DFT results

According to DFT (PBEsol), Hf3MnN(110) in Cmcm, #63 (9.3 Å thin film) has a work function Φ of 3.50 eV. According to hybrid DFT (HSE06), SrAuAs(11-20) in P-6m2, #187 (8.8 Å thin film) has a calculated direct band gap of 0.384 eV. According to r2SCAN+D3(BJ), a neutral Pt vacancy (site 3 of 3) in SnPt3SSe7 in P3m1, #156 (48-atom simulation cell) has a mean outward relaxation of the nearest neighbours around the defect of 0.012 angstrom and a maximum displacement of a host atom from its unrelaxed position of 0.337 angstrom. According to WC, Mg3Y3Rh2Zn(10-10) in P-62m, #189 (6.4 Å thin film) has a calculated bandgap energy of 0.00 eV. At the DFT (PBEsol) level, bcc Cr(311) (5.5 Å thin film) shows an electronic density of states near the Fermi level (within about 0.2 eV) of 1.056 states/eV per atom. At the hybrid DFT (HSE06) level, In substituting for Ga (next to 2 As and 2 Se) in AgGa3As2Se2 in P-4m2 (1 in 12) (remark: doubtful: it includes the strain energy of another functional's geometry) shows an energy of substitution of 0.21 eV. According to hybrid DFT (HSE06), the (010) surface of HfNb2Sn in P21/m (5.4 Å film) has a work function Φ of 3.83 eV. At the DFT (r2SCAN) level, HfTi2C3 in I4/mmm shows a volume of 11.0 Å³/atom.